Calculated properties

formula & space group & theory & remark & result \\
\hline
BaSr$_3$SbI$_5$ & P2/m & r2SCAN+rVV10 & the crystal is unstable & energy required to release solid I 2.77 eV atom⁻¹ \\
YTeI & Pmmn & r2SCAN+D4 & - & energy required to release solid I 1.72 eV atom⁻¹ \\
Cs2TiI6 & Fm-3m & r2SCAN+rVV10 & - & energy required to release solid I 0.70 eV atom⁻¹; mass fraction released as I in the first step 11.8 % \\
rhombohedral cesium germanium iodide & - & r2SCAN+rVV10 & - & energy required to release solid I 0.53 eV atom⁻¹; mass fraction released as I in the first step 43.3 % \\